DFT results

GGA-PBE predicts that Hf3NbO8 (space group Pmm2) has a formation energy from the elements of -3.20 eV/atom.